r²SCAN on HSE06 geometries predicts that a pair made of interstitial hydrogen and substitutional yttrium on the hafnium site (H_i–Y_Hf) in monoclinic HfO2 (charge -1, spin 1/2, about C1 symmetry, nucleus: Y with 7 O at 2.15 to 2.35 Å and 1 H at 2.73 Å, part of the defect, 4.23 Å from the atom with the most spin) (remark: this charge is never the stable one) has a local spin population from Voronoi analysis of 0.000 electrons.